First-principles data

Task: estimate the r2SCAN result for BaSrGa3 [Cmcm].
Answer: electron-phonon resistivity at 300 K along the direction of highest conductivity 79.76 uOhm cm

Q: What does PBEsol give for MnCoAs [F4̄3m]?
A: The electron-phonon resistivity at 300 K along the direction of highest conductivity is 46.00 uOhm cm, the mean spin polarisation of the phonon-limited current is 100 %, the magnitude of the average transport spin polarization (electron–phonon scattering only) is 100 % and the max. current spin polarization P_max over all directions (e–ph scattering only) is 100 %.

Q: What does r2SCAN give for Na2YO2 [P-3m1] (spin-orbit: if heavy)?
A: The electron-phonon resistivity at 300 K along the direction of highest conductivity is 4.36 uOhm cm, the ρ_max/ρ_min over crystal directions is 574.69, the ρph(77 K) from Ziman's formula (r2SCAN, with any SOC correction) is 0.75 uOhm cm, the relative increase in electron-phonon resistivity with temperature at 300 K in r²SCAN (spin-orbit correction included, if any) is 0.392 % per K, the r2SCAN Drude scattering time τ of electrons at 300 K, including any SOC correction is 77.6 fs and the unscreened plasma frequency (r2SCAN, spin-orbit corrected where applicable) is 3.11 eV.

Q: What does r2SCAN give for Ni₂Si₃ [P6₃/mmc]?
A: The electron-phonon resistivity at 300 K along the direction of highest conductivity is 8.25 uOhm cm.

Task: estimate the r2SCAN result for Zr3GeO [Cmcm].
Answer: electron-phonon resistivity at 300 K along the direction of highest conductivity 29.34 uOhm cm

Q: What does PBEsol give for MgHfAgB₃ [P3̄m1]?
A: The electron-phonon resistivity at 300 K along the direction of highest conductivity is 8.90 uOhm cm, the ρ_max/ρ_min over crystal directions is 4.07, the resistivity due to phonon scattering at 77 K, calculated with Ziman's formula is 1.87 uOhm cm, the temperature coefficient of resistivity (TCR) due to electron-phonon scattering at 300 K is 0.410 % per K, the electron momentum relaxation time at 300 K (Drude model) is 27.7 fs and the plasma frequency (PBEsol) is 3.85 eV.

Task: estimate the r2SCAN result for Ti₂SiN [P6₃/mmc].
Answer: electron-phonon resistivity at 300 K along the direction of highest conductivity 9.62 uOhm cm

Task: estimate the PBEsol result for C15 YFe₂.
Answer: electron-phonon resistivity at 300 K along the direction of highest conductivity 26.31 uOhm cm, mean spin polarisation of the phonon-limited current 0.00 %, magnitude of the average transport spin polarization (electron–phonon scattering only) 0.00 % and max. current spin polarization P_max over all directions (e–ph scattering only) 0.00 %

Task: estimate the r2SCAN result for Ni2Cu3Zn4Ga [P4/mmm] (spin-orbit: if heavy).
Answer: electron-phonon resistivity at 300 K along the direction of highest conductivity 6.09 uOhm cm, ρ_max/ρ_min over crystal directions 1.27, ρph(77 K) from Ziman's formula (r2SCAN, with any SOC correction) 1.21 uOhm cm, relative increase in electron-phonon resistivity with temperature at 300 K in r²SCAN (spin-orbit correction included, if any) 0.353 % per K, r2SCAN Drude scattering time τ of electrons at 300 K, including any SOC correction 12.0 fs and unscreened plasma frequency (r2SCAN, spin-orbit corrected where applicable) 7.90 eV

Q: What does r2SCAN give for YRh₂Si₂ [I4/mmm]?
A: The electron-phonon resistivity at 300 K along the direction of highest conductivity is 12.05 uOhm cm, the ρ_max/ρ_min over crystal directions is 2.16, the electrical resistivity due to phonon scattering at 77 K, calculated with Ziman's formula and the r2SCAN functional is 2.19 uOhm cm, the temperature coefficient of the phonon-limited resistivity at 300 K in r2SCAN is 0.395 % per K, the r2SCAN Drude scattering time τ at 300 K is 14.0 fs and the r2SCAN plasma frequency is 4.31 eV.